one CH4 molecule on free-standing graphene with a six-atom hole (one ring) whose 6 rim atoms each carry one H (at the transition state for passing through) was studied in r²SCAN+rVV10, where its widening of the opening (mean in-plane move of the nearest atoms away from the guest) equals 0.11 Å, its largest displacement of an atom of the sheet equals 1.00 Å, its deformation energy of the sheet equals 1.07 eV and its net spin moment equals 0.00 μB.

one HF molecule on freestanding O-doped porous monolayer h-BN (one N and the three adjacent atoms removed, O substituting for the 6 rim atoms) (permeation TS) was studied in r²SCAN+rVV10, where its widening of the opening (mean in-plane move of the nearest atoms away from the guest) equals 0.01 Å, its largest displacement of an atom of the sheet equals 0.03 Å, its deformation energy of the sheet equals 0.04 eV and its net spin moment equals 0.00 μB.